[GGA-PBEsol] Mn2Ir5Rh5 (space group Pmma), 2 + 2 superlattice: formation energy from the elements = -0.09 eV/atom
[r2SCAN meta-GGA] monoclinic Pb2MgCaBa2 (space group P2_1/c), (2+2) SL: atomic volume = 36.2 Å3/atom
[PET-OMat-S (machine-learned potential)] Sr2Au (space group Fm-3m): formation energy from the elements = -0.52 eV/atom
[GGA-PBEsol] tetragonal HgCdNd2 (space group P4/mmm), (1+1) SL: density = 9.167 g/cm3, ⟨dNN⟩ = 3.272 Å, unit-cell parameter a = 3.791 Å, unit-cell parameter c = 7.579 Å, average distance between Hg and its 8 nearest neighbours = 3.261 Å, average distance between Cd and its 8 nearest neighbours = 3.305 Å